When bismuthinite (Bi2S3) (Pnma) (+1.2% biaxial strain in the (001) plane) is calculated with PBE+D3(BJ), the energy difference ΔE with respect to the unstrained lattice is 1.511 meV per atom and the mean in-plane normal stress in the tension-positive convention is 0.933 GPa. We ran PBE on TaNbAsP (Cm) (uniaxial strain ∥ [010]: +2.4%) and found that its energy difference ΔE with respect to the unstrained lattice is 5.513 meV per atom and its axial stress under uniaxial loading (tensile positive) is 4.648 GPa. When cubic BaZrO3 (Pm-3m) ((110) biaxial strain, ε∥ = +1.6%, ε⊥ = 0) is calculated with rigid-ion Morse (force field), the energy difference ΔE with respect to the unstrained lattice is 9.568 meV per atom and the mean in-plane normal stress in the tension-positive convention is 6.207 GPa. When VWSi4 (C2/m) (+2% biaxial strain in the (001) plane) is calculated with MACE-MPA-0 (machine-learned potential), the energy difference ΔE with respect to the unstrained lattice is 15.59 meV per atom and the mean in-plane normal stress in the tension-positive convention is 9.254 GPa. We ran PET-OMat-S+D3(BJ) (machine-learned potential) on MgZn7O8 (Cm) (uniaxial strain ∥ [100]: +2%) and found that its energy difference ΔE with respect to the unstrained lattice is 2.055 meV per atom and its axial stress under uniaxial loading (tensile positive) is 2.665 GPa. We ran SevenNet-0 (machine-learned potential) on wurtzite AlAs (P63mc) (-3% biaxial strain in the (0001) plane) and found that its energy difference ΔE with respect to the unstrained lattice is 19.38 meV per atom and its mean in-plane normal stress in the tension-positive convention is -4.478 GPa. When Au3Cu3Sn5Bi (P3m1) (+2.4% biaxial strain in the (0001) plane, other dimensions held) is calculated with PET-OMAD-S (machine-learned potential), the energy difference ΔE with respect to the unstrained lattice is 12.72 meV per atom and the mean in-plane normal stress in the tension-positive convention is 3.798 GPa. When 2H-CuInO2 (P63/mmc) (-3% equibiaxial strain in (0001)) is calculated with PBEsol, the energy difference ΔE with respect to the unstrained lattice is 16.36 meV per atom and the mean in-plane normal stress in the tension-positive convention is -6.216 GPa. When 1T-SnSe2 (P-3m1) (uniaxial strain ∥ [1-100]: +1.5%) is calculated with PBE+D3(BJ), the energy difference ΔE with respect to the unstrained lattice is 1.549 meV per atom and the axial stress under uniaxial loading (tensile positive) is 1.279 GPa. When Ge4SSe3 (Pm) (+1% uniaxial strain along [001], other dimensions held) is calculated with rev-vdW-DF2, the energy difference ΔE with respect to the unstrained lattice is 0.272 meV per atom and the axial stress under uniaxial loading (tensile positive) is 0.498 GPa. When Pd4GeSi3 (Pm) (uniaxial strain ∥ [100]: -1%) is calculated with MACE-MPA-0 (machine-learned potential), the energy difference ΔE with respect to the unstrained lattice is 0.745 meV per atom and the axial stress under uniaxial loading (tensile positive) is -1.589 GPa. We ran PET-OMat-S (machine-learned potential) on FePt2Ni5 (P4/mmm) (-0.75% equibiaxial strain in (001)) and found that its energy difference ΔE with respect to the unstrained lattice is 1.034 meV per atom and its mean in-plane normal stress in the tension-positive convention is -1.819 GPa. We ran PET-OMAD-S+D3(BJ) (machine-learned potential) on GeSi5N8 (Pm) ((001) biaxial strain, ε∥ = -3%, ε⊥ = 0) and found that its energy difference ΔE with respect to the unstrained lattice is 33.69 meV per atom and its mean in-plane normal stress in the tension-positive convention is -17.74 GPa. When CoPt3Cu2 (P3m1) ((11-20) biaxial strain, ε∥ = -4.5%, ε⊥ = 0) is calculated with EAM (force field), the energy difference ΔE with respect to the unstrained lattice is 76.25 meV per atom and the mean in-plane normal stress in the tension-positive convention is -22.91 GPa. We ran MACE-MPA-0 (machine-learned potential) on Cu2ZnSnS4 (I-42m) (-2% uniaxial strain along [001]) and found that its energy difference ΔE with respect to the unstrained lattice is 1.004 meV per atom and its axial stress under uniaxial loading (tensile positive) is -0.780 GPa. When ilmenite-type ZnTiO3 (-2.4% equibiaxial strain in (11-20)) is calculated with MACE-MPA-0 (machine-learned potential), the energy difference ΔE with respect to the unstrained lattice is 10.82 meV per atom and the mean in-plane normal stress in the tension-positive convention is -6.926 GPa. When TiNbRu2 (P4/mmm) (-0.75% uniaxial strain along [110]) is calculated with PET-OMat-S (machine-learned potential), the energy difference ΔE with respect to the unstrained lattice is 0.531 meV per atom and the axial stress under uniaxial loading (tensile positive) is -1.476 GPa. We ran MACE-MPA-0 (machine-learned potential) on TaMoIr3Co3 (Amm2) ((010) biaxial strain, ε∥ = +1.5%, ε⊥ = 0) and found that its energy difference ΔE with respect to the unstrained lattice is 11.73 meV per atom and its mean in-plane normal stress in the tension-positive convention is 8.880 GPa. When Ca3MgF8 (Cmmm) (-1% equibiaxial strain in (010)) is calculated with PBEsol, the energy difference ΔE with respect to the unstrained lattice is 1.684 meV per atom and the mean in-plane normal stress in the tension-positive convention is -2.186 GPa. When Al4SbP3 (P-43m) (uniaxial strain ∥ [001]: +1%) is calculated with PBEsol, the energy difference ΔE with respect to the unstrained lattice is 0.523 meV per atom and the axial stress under uniaxial loading (tensile positive) is 0.754 GPa. We ran PET-OMat-S (machine-learned potential) on CaPd2P2 (I4/mmm) ((001) biaxial strain, ε∥ = +3%, ε⊥ = 0) and found that its energy difference ΔE with respect to the unstrained lattice is 20.00 meV per atom and its mean in-plane normal stress in the tension-positive convention is 5.897 GPa. When cubic perovskite KTaO3 ((001) biaxial strain, ε∥ = -3%, ε⊥ = 0) is calculated with PET-OMat-S (machine-learned potential), the energy difference ΔE with respect to the unstrained lattice is 39.49 meV per atom and the mean in-plane normal stress in the tension-positive convention is -17.59 GPa. We ran EAM (force field) on TiTa3Mo4 (Cmm2) (+1% equibiaxial strain in (010)) and found that its energy difference ΔE with respect to the unstrained lattice is 3.485 meV per atom and its mean in-plane normal stress in the tension-positive convention is 3.290 GPa. We ran PBEsol on CdZnSSe (P3m1) ((0001) biaxial strain, ε∥ = -3%, ε⊥ = 0) (remark: doubtful) and found that its energy difference ΔE with respect to the unstrained lattice is 19.43 meV per atom. When AlYO3 (P3m1) (+2% biaxial strain in the (0001) plane, other dimensions held) is calculated with PBEsol, the energy difference ΔE with respect to the unstrained lattice is 10.79 meV per atom and the mean in-plane normal stress in the tension-positive convention is 7.245 GPa. We ran PET-OMat-S (machine-learned potential) on Pb3HfNb2O9 (Cmmm) (+0.5% equibiaxial strain in (001)) and found that its energy difference ΔE with respect to the unstrained lattice is 0.743 meV per atom and its mean in-plane normal stress in the tension-positive convention is 1.656 GPa. We ran PET-MAD-S 1.6 (machine-learned potential) on Ba2TiSnO6 (P4/mmm) (-2% equibiaxial strain in (110)) and found that its energy difference ΔE with respect to the unstrained lattice is 12.38 meV per atom and its mean in-plane normal stress in the tension-positive convention is -7.631 GPa. We ran PET-OMat-S (machine-learned potential) on Ti4Pt3NiGe4 (R3m) ((0001) biaxial strain, ε∥ = +3%, ε⊥ = 0) and found that its energy difference ΔE with respect to the unstrained lattice is 31.37 meV per atom and its mean in-plane normal stress in the tension-positive convention is 8.992 GPa. When Li9Sn4 (P63/mmc) (+0.8% biaxial strain in the (0001) plane) is calculated with PET-MAD-S 1.6 (machine-learned potential), the energy difference ΔE with respect to the unstrained lattice is 0.605 meV per atom and the mean in-plane normal stress in the tension-positive convention is 0.632 GPa. When β-Fe2PO5 (I41/amd) (-1% equibiaxial strain in (001)) is calculated with MACE-MPA-0 (machine-learned potential), the energy difference ΔE with respect to the unstrained lattice is 1.680 meV per atom and the mean in-plane normal stress in the tension-positive convention is -2.346 GPa. When HfTiO4 (Cm) (+2% equibiaxial strain in (010)) is calculated with MACE-MPA-0 (machine-learned potential), the energy difference ΔE with respect to the unstrained lattice is 8.976 meV per atom and the mean in-plane normal stress in the tension-positive convention is 5.098 GPa. When MgZn2O3 (P63mc) (+0.8% uniaxial strain along [1-100]) is calculated with rigid-ion Morse (force field), the energy difference ΔE with respect to the unstrained lattice is 0.213 meV per atom and the axial stress under uniaxial loading (tensile positive) is 0.741 GPa.